According to DFT-HSE06, the (010) surface of Cu3PSe3S (Cm) (ending in CuSe over CuSe, from the bulk band edges) has an electron affinity of 4.8 eV.

According to r2SCAN with HSE06 band edges, C on N's site in MgNH (P6/m) (site 6k at 0.08 0.35 0.5) has an unpaired electron count at charge +3 of 0.00, an unpaired electron count at charge +2 of 1, an unpaired electron count at charge 0 of 1 and an unpaired electron count at charge -1 of 0.00.